Simulation summary

| Crystal | Symmetry | Case | Theory | Mean separation ⟨d⟩ between sulfur and its 4 closest neighbors [angstrom] |
|---|---|---|---|---|
| Mg2SeS | Pca21, no. 29 | 2:2 superlattice | HSE06 | 2.458 |
| Mg3ZnSeSTe2 | Pmm2, no. 25 | 1:1 superlattice | HSE06 | 2.493 |
| Cu2CdGeSe2S2 | Fmm2, no. 42 | 1:1 superlattice | HSE06 | 2.369 |
| lanthanum sulfide | P21/m, no. 11 | - | PBEsol | 2.911 |
| Cu2AuGaSe2S2 | Fmm2, no. 42 | 1:1 superlattice | r2SCAN | 2.314 |
| Cu4TiGeS6 | Cm, no. 8 | - | r2SCAN | 2.288 |